Computed values

We ran DFT-PBE on a nanosheet of In1 Sc1 Se3 and found that its electron affinity (EA) is 6.19 eV.

When a sheet of ZrPtSSe3 is calculated with DFT (r2SCAN) (remark: doubtful), the electron affinity (EA) is 4.93 eV.